Calculated properties

| formula | space group | theory | result |
|---|---|---|---|
| Co4Ni | Immm, #71 | DFT (r2SCAN) | main component Vzz of the EFG tensor at Ni -1.00 ×10²¹ V/m²; asymmetry parameter η of the Ni EFG tensor 0.29; Ni quadrupolar coupling magnitude 3.91 MHz; highest Ni NQR frequency 1.98 MHz |
| Rb5HCl4 | Immm, #71 | hybrid DFT (HSE06) | theoretical bandgap energy 4.44 eV |
| AcRhPuO6 | P312, #149 | r2SCAN+U | size of the spin moment per rhodium atom with spin-orbit interaction included 0.16 μ_B; size of the spin moment per plutonium atom with spin-orbit interaction included 2.25 μ_B; total ms (with SOC) 1.92 μB per formula unit |
| CsLi6BiO6 | R-3m, #166 | DFT (r2SCAN) | main component Vzz of the EFG tensor at O 9.31 ×10²¹ V/m²; asymmetry parameter η of the O EFG tensor 0.05; O quadrupolar coupling magnitude 5.76 MHz; highest O NQR frequency 1.73 MHz |
| CsAcVS4 | P21/m, #11 | r2SCAN+rVV10 | effective mass mn* for electrons 7° away from the a axis 22 m₀ |
| La2AuGa2 | C2/m, #12 | DFT (r2SCAN) | theoretical band gap with SOC 0.00 eV |
| SnGeF6 | C2/c, #15 | r2SCAN shifted to the HSE06 gap | threshold energy for direct absorption of 1 per micrometer 5.91 eV; theoretical blueshift of the absorption onset from the bandgap 0.05 eV; threshold energy for direct absorption of 10 per micrometer 6.13 eV; direct contribution to the absorption coefficient at 589 nm 0.00 per μm; ideal solar cell efficiency for a 0.5 μm thick absorber with direct absorption only 0.0 % |
| V3NiIr2Ga2Al | Amm2, #38 | DFT (r2SCAN) | formation energy from the elements -0.51 eV atom⁻¹ |
| MnAs4S7 | C2/m | r2SCAN+rVV10 | ⟨μ_spin(Mn)⟩ including induced moments 5 μ_B |
| UNpO5 | C2/c, #15 | hybrid DFT (HSE06) | theoretical bandgap energy 2.57 eV |
| Y4AuTe2S | P2/m, #10 | r2SCAN+rVV10 | Y-4d N(EF) per eV per Y atom 0.85; Au-5d N(EF) per eV per Au atom 0.066; Te-5s N(EF) per eV per Te atom 0.005; Te-5p N(EF) per eV per Te atom 0.12; S-3p N(EF) per eV per S atom 0.042 |
| SrCa2SnH2 | Cmcm, #63 | DFT (r2SCAN) | me* along c 0.15 m₀; me* along a 0.61 m₀; me*[010] 0.72 m₀ |